Simulation summary

## IrPt6Ag3 (P3m1)
HSE06 hybrid DFT results
computed bandgap energy: 0.0 eV